Q: What does optB88-vdW//rev-vdW-DF2 give for the reaction of adsorbed Si2H6 with adsorbed F to give adsorbed SiH3SiH2 and adsorbed HF on Mo(321) pre-covered with 10.8 F atoms per nm² (1.11 nm² cell) (remark: the same calculation in rev-vdW-DF2 missed its lab check on clean surfaces' barriers; an adsorbate has partly split; an adsorbed state may be short-lived; it may split as it lands; the barrier may be far too high, as the path may not begin at the reactant's lowest pose)?
A: The activation barrier from the separately adsorbed reactants is 2.02 eV.

Q: What does r2SCAN+rVV10//rev-vdW-DF2 give for MoF5* + SiI3* -> MoF4* + SiFI3* on Si-terminated Mo5Si3 (110) (remark: the same calculation in rev-vdW-DF2 missed its lab check)?
A: The activation barrier from the separately adsorbed reactants is 1.17 eV.

Q: What does r2SCAN+rVV10//rev-vdW-DF2 give for the reaction Hf(CH3O)(MeCp)2(CH3)* + H* → Hf(CH3O)(MeCp)(CH3)* + MeCpH* on Si-terminated HfSi(210) (axes b < c < a) (MeCpH: 1-methylcyclopentadiene) (remark: the same calculation in rev-vdW-DF2 missed its lab check; the path may rise further; only an estimate, as no saddle converged)?
A: The activation barrier from the separately adsorbed reactants is 1.74 eV.

Task: estimate the RPBE//rev-vdW-DF2 result for the reaction Hf(N(CH3)2)2CpN* + H* → Hf(N(CH3)2)CpN* + HN(CH3)2* on Hf/N-terminated HfN(100) (remark: a much lower path may exist).
Answer: activation barrier from the separately adsorbed reactants 2.01 eV